{"formula": "V5S8", "sg": "C2/m", "xc": "r²SCAN, at 300 K with vibrations", "volume at 300 K with vibrations by r2SCAN [Å³ per atom]": 19.42}
{"formula": "ScFeCo", "sg": "Imma", "xc": "r2SCAN", "largest atomic moment [μB]": 2.65, "magnetisation [T]": 0.84, "size of the spin polarisation at Fermi level [%]": 32, "lead of parallel spins over the best other order [meV per magnetic atom]": 165}